Within r²SCAN, Al2Zn2Ba3 [Pbcm] is found to have a calculated energy band gap of 0.00 eV.
The 121Sb Mössbauer spectrum of Sn3Pd12Sb [P4/mmm] was studied in r²SCAN, where its Sb isomer shift δ (vs. InSb) equals 0.51 mm/s, its Sb Mössbauer quadrupole coupling constant e²qQ equals -0.79 mm/s, its Vzz(Sb) equals 1.80 ×10²¹ V/m² and its (Vxx − Vyy)/Vzz at the Sb site equals 0.00.
Within r²SCAN+rVV10, Rb3Tl2PaSe6 [C2/m] is found to have an intraband plasma frequency of 1.21 eV, a root mean square (RMS) electron velocity on the Fermi surface of 2.77 ×10⁵ m/s, a λ × ρ0 of 97.1 ×10⁻¹⁶ Ω m², a min. plasma freq. of 0.13 eV, a maximum plasma frequency of 1.62 eV and a ρλ product along the best axis of 56.4 ×10⁻¹⁶ Ω m².
Sn3Rh2Ca2 [C2/m] was studied in r²SCAN, where its real dielectric function ε1(633 nm) equals 2.2 and its ε2 at 633 nm equals 14.
Within r²SCAN, Sr2Ag3Zn5 [P-4m2] is found to have a real dielectric function ε1(633 nm) of -19 and an ε2 at 633 nm of 13.
Within r²SCAN, Rh2La3Ge3 [Cmcm] is found to have an interband ε2 averaged over 800–2500 nm of 32.
Within r²SCAN, Nb2InF11 [Ibam] is found to have an average QTAIM atomic volume of In of 28.7 Å³, an average QTAIM atomic volume of Nb of 8.8 Å³ and an average QTAIM atomic volume of F of 15.2 Å³.
Within r²SCAN+U+rVV10 shifted to the HSE06 gap, ScCo2CsCl8 [C2/m] is found to have a refractive index at 589 nm for light polarized along b of 1.76, a refractive index at 589 nm for light polarized at 39° to a of 1.77 and a n(589 nm) at 28° from c of 1.80.
Ru3AgO12 [R3c] was studied in HSE, where its calculated min. direct gap equals 0.22 eV.
Ca2RhP [Amm2] was studied in r²SCAN, where its cell volume per atom equals 22.8 Å^3/atom.
Within r²SCAN, Zr4SiAs [P4/mcc] is found to have an electronic DOS at the Fermi energy of 0.33 per eV per atom.
Zn3Sc2Y [P4/mmm] was studied in r²SCAN, where its wavelength of the reflectance dip equals 450 nm and its R_min at the reflectivity dip equals 46 %.